DFT results

| formula | symmetry | case | functional | remark | result |
|---|---|---|---|---|---|
| Mo3Al | Pm-3n, #223 | B at a vacancy trap on the Al sublattice, B coordinated by 12 Mo | DFT (r2SCAN) | - | Bader charge on B -0.84 e; boron atomic volume V from Bader partitioning 11.9 Å^3 |
| B atom inserted into amorphous Ti42Si8N50 | - | inserted into the largest voids, then relaxed, average over sites | DFT (r2SCAN) | a learned potential made the glass | Bader partial charge of boron at rest, not at the saddle point 0.78 e; volume enclosed by the zero-flux surfaces around B at its equilibrium site 7.2 Å^3; μ(B) at the equilibrium site 0 μ_B; shortest interatomic distance from B after relaxation 1.47 Å |
| Pd2Si | P-62m, #189 | B at a vacancy trap on the Pd sublattice, energetically preferred site on the palladium sublattice, boron adjacent to 2 Si and 4 Pd | DFT (r2SCAN) | - | Bader charge on B -0.56 e; boron atomic volume V from Bader partitioning 10.8 Å^3 |
| bare Co(0001) surface | - | B atom (in BH2; bonded to 2 H, and to 3 Co of the surface) of the adsorbed product of the step BH3 → BH2* + H*, surface coverage 1.19 nm⁻² | r2SCAN on r2SCAN+rVV10 geometries | the product may have lower forms | Bader atomic charge q(B) in the electronic ground state 0.81 e; Bader charge of B with the core hole (hole charge included) -0.61 e; core-hole-induced increase in the adsorbate's Bader electron count (overestimates CT) 1.32 |
| B atom inserted into amorphous Ru37Ta37N26 | - | inserted into the largest voids, then relaxed, average over sites | DFT (r2SCAN) | a learned potential made the glass | Bader partial charge of boron at rest, not at the saddle point 0.44 e; volume enclosed by the zero-flux surfaces around B at its equilibrium site 7.1 Å^3; μ(B) at the equilibrium site 0 μ_B; shortest interatomic distance from B after relaxation 1.58 Å |
| pristine GaAs (110) facet | - | B atom (bonded to 3 Cl, and to As of the surface) of intact adsorbed BCl3, surface coverage 0.74 nm⁻² | r2SCAN on r2SCAN+rVV10 geometries | - | Bader atomic charge q(B) in the electronic ground state 1.59 e; Bader charge of B with the core hole (hole charge included) 0.25 e; core-hole-induced increase in the adsorbate's Bader electron count (overestimates CT) 0.78 |
| clean β-Ga2O3(010) surface | - | B atom (in B2H5; bonded to 3 H and B, and to O of the surface) of reacted B2H6 (split into B2H5 (on O) and H (on Ga)), surface coverage 0.73 nm⁻² | r2SCAN on r2SCAN+rVV10 geometries | the surface is metastable, as it has a lower form; other products may be lower | Bader atomic charge q(B) in the electronic ground state 2.02 e; Bader charge of B with the core hole (hole charge included) 0.63 e; core-hole-induced increase in the adsorbate's Bader electron count (overestimates CT) 0.48 |
| VSi2 | P6_222, #180 | interstitial B, most stable position, B coordination: 4 Si + 4 V | DFT (r2SCAN) | - | Bader charge on B -2.44 e; boron atomic volume V from Bader partitioning 12.8 Å^3 |
| AuAl2 | Fm-3m, #225 | B at a vacancy trap on the Au sublattice, B coordinated by 8 Al | DFT (r2SCAN) | - | Bader charge on B -2.96 e; boron atomic volume V from Bader partitioning 25.7 Å^3 |
| MoN | Pnma, #62 | interstitial B, another low-energy configuration, B with 3 neighboring N, 1.65 Å from the closest N site of the perfect crystal | DFT (r2SCAN) | - | Bader charge on B 1.57 e; boron atomic volume V from Bader partitioning 2.8 Å^3 |
| monoclinic HfO2 with a fluorinated (001) face carrying bridging fluorine at an areal density of 7.6 nm⁻² | - | B atom (bonded to 3 Cl, and to O of the surface) of intact adsorbed BCl3, surface coverage 0.95 nm⁻² | r2SCAN on r2SCAN+rVV10 geometries | one of several forms of this termination; the surface is metastable, as it has a lower form; partly dissociated, with a bond stretched by over 18% | Bader atomic charge q(B) in the electronic ground state 2.12 e; Bader charge of B with the core hole (hole charge included) 0.99 e; core-hole-induced increase in the adsorbate's Bader electron count (overestimates CT) 0.44 |
| NbAl3 | I4/mmm, #139 | B interstitial migration, at the energy maximum along the (001) in-plane migration path, 4 Al and 2 Nb around B | DFT (r2SCAN) | - | Bader charge on B -2.39 e; boron atomic volume V from Bader partitioning 16.5 Å^3 |